compound	symmetry	system	theory	remark	result	measured
rhombohedral KGdOSe	R3m, rhombohedral	-	SevenNet-l3i5 (machine-learned potential)	-	volume 23 Å³/atom	-
rutile (titanium dioxide)	-	(100) facet, 11.6 Å film	HSE	-	calculated band gap 3.5 eV	bulk TiO2 (rutile, P42/mnm): band gap = 3.0 eV (direct)
Ti	Fm-3m	Hf substituting for Ti, 1 in 27	GGA-PBE	-	density of states within about 0.4 eV of the Fermi level 1.697 states/eV per atom	-
monoclinic Si2GeO6	C2, monoclinic	neutral Vac(Ge) center, 36-atom cell, from the pure elements	GGA-PBEsol	-	formation energy 12.9 eV	-
orthorhombic Co2Ni2AsP3	Pmm2, orthorhombic	-	LAK	doubtful: it includes the strain energy of another functional's geometry	energy of mixing from CoNiAs2 and CoNiP2 in the Pmma structure 10.79 meV/atom	-
Hf3MoC4	R-3m	neutral C vacancy (next to 6 Hf), 32-atom cell, from the pure elements	GGA-PBEsol	-	formation energy 1.4 eV	-
rhombohedral ordered Zr0.4Ti0.6N	R-3m, rhombohedral	neutral Zr(Ti) center (site 1 of 2), 40-atom cell, from the pure elements	r²SCAN	-	formation energy 0.2 eV	-
(010) orthorhombic CsRbSiBrI5 surface	Imm2, orthorhombic	7.9 Å film	GGA-PBEsol	-	surface energy 0.1 J/m2	-
Hf3S5Se	-	2D form	r²SCAN	-	ionization energy 6.6 eV	-
hexagonal TiMo3S8	P-6m2, hexagonal	Nb(Mo) center (site 2 of 2), 8.33% Nb	r2SCAN+rVV10	-	density of states within about 0.4 eV of the Fermi level 0.205 states/eV per atom	-
(11-20) rhombohedral ordered Mg0.2Zn0.8S surface	R3m, rhombohedral	5.8 Å film	GGA-PBEsol	-	ionization energy 6.2 eV	-
(100) monoclinic Sr2MgB2S6 surface	C2/m, monoclinic	4.8 Å film	HSE06@PBE	-	ionization energy 5.0 eV	-
(11-20) trigonal ordered CdSe0.5Te0.5 surface	P3m1, trigonal	6.7 Å film	HSE06@PBE	-	ionization energy 6.1 eV	-
silicon (Si)	-	neutral Si(i) center, 32-atom cell, from the pure elements	SevenNet-0 (machine-learned potential)	-	formation energy 2.7 eV	-
HfNbS4	P2/m	-	PBE+D3(BJ)	-	volume 20 Å³/atom	-
aluminum nitride (AlN)	-	(10-10) facet, 13.5 Å film	GGA-PBEsol	-	electron affinity 3.1 eV	AlN (P63mc): electron affinity = 1.9 eV
rhombohedral TaNb5N6	R32, rhombohedral	Bi(Nb) center (site 1 of 3), 20% Bi	r²SCAN	-	density of states within about 0.4 eV of the Fermi level 0.304 states/eV per atom	-
TiNbCN	P4/mmm	neutral C vacancy, 32-atom cell	r²SCAN	-	mean outward shift of the defect site's first shell of neighbours 0.069 Å; largest shift of a host atom 0.071 Å	-
Ta3Nb3CN5	P4mm	Se substituting for N (site 4 of 5), 5% Se	GGA-PBEsol	-	density of states within about 0.4 eV of the Fermi level 0.351 states/eV per atom	-
trigonal HfZrTiN3	P3m1, trigonal	C(N) center (next to 3 Ti and 3 Zr), 1 in 12	GGA-PBEsol	-	density of states within about 0.4 eV of the Fermi level 0.326 states/eV per atom	-
rhombohedral gallium phosphide (GaP)	R-3m, rhombohedral	neutral P(i) center, 28-atom cell, Ga-rich	r2SCAN+D3(BJ)	doubtful: it includes the strain energy of another functional's geometry	formation energy 3.8 eV	-
monoclinic HfTi2NbSi8	Pm, monoclinic	neutral Vac(Si) center (site 1 of 8), 24-atom cell, from the pure elements	GGA-PBEsol	-	formation energy 0.8 eV	-
monoclinic Li2ScNbS4	P2/m, monoclinic	-	GGA-PBE	-	lattice constant a 6.150 Å; lattice constant b 3.501 Å; lattice constant c 6.306 Å; density 3.424 g/cm³; mean distance to the nearest neighbour 2.551 Å; mean distance from Nb to its 6 nearest neighbours 2.533 Å	-
(010) monoclinic ordered ZrSi0.5Ge0.5 surface	P21/m, monoclinic	5.8 Å film	rev-vdW-DF2	-	density of states within about 0.2 eV of the Fermi level 0.430 states/eV per atom	-